First-principles data

evGW0@PBEsol run on antifluorite Mg2C finished: calculated band gap = 1.22 eV
HISS run on TaZrSiGe3 (Pmm2, No. 25), superlattice period 1 + 1 finished: calculated band gap = 0.00 eV
HSE03 run on MnSeTe, atomically thin sheet, parallel bilayer, Se-on-Se stacking finished: calculated band gap = 0.00 eV
HSE03 run on GaAlPtNiZr8 (P4, No. 75), superlattice period 2 + 2 finished: calculated band gap = 0.00 eV